[r2SCAN + SOC] Ba3SiO3(PO4)(OH) (C2): valence spin splitting = 0.00 meV, conduction spin splitting = 0.00 meV
[r2SCAN+rVV10] YbSe4Cl6 (P-1): electrons per atom (filled shells, Yb 5d) = 1.7, electrons per atom (filled shells, Yb 4f) = 13.3, band centre from the Fermi level (filled shells, Yb 4f) = -1.61 eV, electrons per atom (filled shells, Se 4p) = 3.6, electrons per atom (filled shells, Cl 3p) = 5.4, band centre from the Fermi level (filled shells, Cl 3p) = -2.59 eV
[DFT (r2SCAN)] Pr3Sn5 (Cmcm): electrons per atom (filled shells, Pr 5d) = 2.3, band centre from the Fermi level (filled shells, Pr 5d) = -2.30 eV, electrons per atom (filled shells, Sn 5s) = 1.4, band centre from the Fermi level (filled shells, Sn 5s) = -7.55 eV, electrons per atom (filled shells, Sn 5p) = 2.6, band centre from the Fermi level (filled shells, Sn 5p) = -2.82 eV
[r2SCAN+rVV10] C4H24B2MgN4 (P2_12_12): field gradient Vzz (Mg) = -1.64 ×10²¹ V/m², field gradient's asymmetry (Mg) = 0.63, quadrupole coupling size (Mg) = 7.89 MHz, highest NQR line (Mg) = 2.22 MHz